Ba6PtCu in #148; r²SCAN (remark: metallic, and in good metals electrons carry most of the heat); Pugh's ductility index (B/G) 1.72; longitudinal speed of sound 2.27 km s⁻¹; transverse sound velocity 1.30 km s⁻¹; mean acoustic wave velocity 1.44 km s⁻¹; T_D 115 K; minimum lattice thermal conductivity κ_min 0.20 W/mK
BaCa2(PO4)2 in #148; r²SCAN; Pugh's ductility index (B/G) 2.60; longitudinal speed of sound 5.68 km s⁻¹; transverse sound velocity 2.86 km s⁻¹; mean acoustic wave velocity 3.21 km s⁻¹; T_D 411 K; minimum lattice thermal conductivity κ_min 1.2 W/mK
ThCr2Si2-type PrCo2P2; r²SCAN (remark: metallic, and in good metals electrons carry most of the heat); Pugh's ductility index (B/G) 1.69; longitudinal speed of sound 5.38 km s⁻¹; transverse sound velocity 3.09 km s⁻¹; mean acoustic wave velocity 3.43 km s⁻¹; T_D 411 K; minimum lattice thermal conductivity κ_min 1.0 W/mK
Ag5ScF8 in #5; r²SCAN; Pugh's ductility index (B/G) 7.75; longitudinal speed of sound 3.40 km s⁻¹; transverse sound velocity 1.13 km s⁻¹; mean acoustic wave velocity 1.28 km s⁻¹; T_D 156 K; minimum lattice thermal conductivity κ_min 0.53 W/mK
Zr2NiGe2 in #12; r²SCAN (remark: metallic, and in good metals electrons carry most of the heat); Pugh's ductility index (B/G) 1.82; longitudinal speed of sound 5.86 km s⁻¹; transverse sound velocity 3.30 km s⁻¹; mean acoustic wave velocity 3.67 km s⁻¹; T_D 426 K; minimum lattice thermal conductivity κ_min 1.1 W/mK
InTi4S8 in #166; r²SCAN (remark: metallic, and in good metals electrons carry most of the heat); Pugh's ductility index (B/G) 1.05; longitudinal speed of sound 4.61 km s⁻¹; transverse sound velocity 2.98 km s⁻¹; mean acoustic wave velocity 3.27 km s⁻¹; T_D 351 K; minimum lattice thermal conductivity κ_min 0.76 W/mK
Zn3Al7 in #12; r²SCAN (remark: metallic, and in good metals electrons carry most of the heat); Pugh's ductility index (B/G) 2.71; longitudinal speed of sound 5.72 km s⁻¹; transverse sound velocity 2.84 km s⁻¹; mean acoustic wave velocity 3.19 km s⁻¹; T_D 380 K; minimum lattice thermal conductivity κ_min 1.0 W/mK
BaFeCoP2 in #119; r²SCAN (remark: metallic, and in good metals electrons carry most of the heat); Pugh's ductility index (B/G) 1.32; longitudinal speed of sound 4.90 km s⁻¹; transverse sound velocity 3.01 km s⁻¹; mean acoustic wave velocity 3.32 km s⁻¹; T_D 375 K; minimum lattice thermal conductivity κ_min 0.87 W/mK
Sr2CoGa6 in #12; r²SCAN (remark: metallic, and in good metals electrons carry most of the heat); Pugh's ductility index (B/G) 1.99; longitudinal speed of sound 3.67 km s⁻¹; transverse sound velocity 2.01 km s⁻¹; mean acoustic wave velocity 2.24 km s⁻¹; T_D 241 K; minimum lattice thermal conductivity κ_min 0.56 W/mK
NaErO2 in C2/c; r²SCAN; Pugh's ductility index (B/G) 1.54; longitudinal speed of sound 5.39 km s⁻¹; transverse sound velocity 3.18 km s⁻¹; mean acoustic wave velocity 3.52 km s⁻¹; T_D 444 K; minimum lattice thermal conductivity κ_min 1.2 W/mK
NH4La(C2O4)(SO4)·H2O in #14; r2SCAN+rVV10; Pugh's ductility index (B/G) 2.89; longitudinal speed of sound 4.72 km s⁻¹; transverse sound velocity 2.30 km s⁻¹; mean acoustic wave velocity 2.58 km s⁻¹; T_D 355 K; minimum lattice thermal conductivity κ_min 1.1 W/mK
Sr3In4Ge2 in C2/m; r²SCAN (remark: metallic, and in good metals electrons carry most of the heat); Pugh's ductility index (B/G) 1.59; longitudinal speed of sound 3.65 km s⁻¹; transverse sound velocity 2.13 km s⁻¹; mean acoustic wave velocity 2.37 km s⁻¹; T_D 231 K; minimum lattice thermal conductivity κ_min 0.47 W/mK